crystal	symmetry	system	theory	calculated band gap [eV]	measured
SnFeMnNb	No. 216	-	SCAN	0.46	-
AgCu3Ba2O4	No. 12	uniaxial [010] strain of -2%	DFT (PBEsol)	1.52	-
LaNiSi	Fdd2	-	PBEsol+DMFT	0.00	LaNiSi (I41md): band gap 0 eV (a metal, no gap)
Pb3Zn2HgTe6	C2/m	-	HSEsol	0.00	-